Calculated properties

Crystal	Case	Theory	Remark	N_broken (back bonds, per cell)
AlN(10-10) slab with 6.5 HBr per nm² adsorbed on its originally bare surface	0.93 nm² cell	r2SCAN+rVV10	-	0.0
Si0.5Ge0.5(100)(2×1) with one H per dimer atom, after H-to-F exchange of 3.3 H/nm²	1.23 nm² cell	r2SCAN+rVV10	one random arrangement of the alloy	0.0
hydroxylated low-cristobalite SiO2(101) with 4.9 non-geminal silanols per nm², after 4.9 HCl per nm² have adsorbed	1.63 nm² cell	r2SCAN+rVV10	-	0.0
O-adsorbed Cu(100) (θ = 15.8 O/nm², initially adsorbate-free surface)	1.01 nm² cell	r2SCAN+rVV10	a rebuilt layer, which a real surface needn't reach; r2SCAN+rVV10's magnetism here may be an artefact	48
HF-dosed hydroxylated m-HfO2(001), 7.6 bridging OH/nm² before dosing and 3.8 HF/nm² adsorbed	1.05 nm² cell	r2SCAN+rVV10	-	0.0
partially F-substituted Si(110):H (one H per top Si atom, 4.8 H nm⁻² exchanged for F)	1.25 nm² cell	r2SCAN+rVV10	-	0.0
fluorinated α-Al2O3(0001) [15.3 bridging F nm⁻², 1.5 O nm⁻² → 2 F each]	1.37 nm² cell	r2SCAN+rVV10	a rebuilt layer, which a real surface needn't reach	1